{"formula": "monoclinic InNaCl2F2", "sg": "#13", "xc": "DFT-r2SCAN", "ΔH_f [eV per atom]": -2.23}
{"formula": "Tl4Dy3ScS8", "sg": "R-3m", "xc": "r2SCAN+rVV10", "ΔH_f [eV per atom]": -1.70}
{"formula": "triclinic AlInSr4", "sg": "#2", "xc": "DFT-r2SCAN", "ΔH_f [eV per atom]": -0.26}
{"formula": "orthorhombic Ru6Zr5Hf", "sg": "#71", "xc": "DFT-r2SCAN", "ΔH_f [eV per atom]": -0.74}
{"formula": "orthorhombic Ti3O5", "sg": "#36", "measured": "Ti3O5 (C2/m): formation enthalpy = -2459.4 kJ/mol (298 K)", "xc": "r2SCAN+U", "ΔH_f [eV per atom]": -3.22}
{"formula": "SrPb2MnCl8", "sg": "P2/m", "xc": "r2SCAN+U+rVV10", "ΔH_f [eV per atom]": -1.75}
{"formula": "LiLaZr2N4", "sg": "Cmcm", "xc": "DFT-r2SCAN", "ΔH_f [eV per atom]": -1.70}
{"formula": "tetragonal Ga2Ni9Hf", "sg": "#123", "xc": "DFT-r2SCAN", "ΔH_f [eV per atom]": -0.35}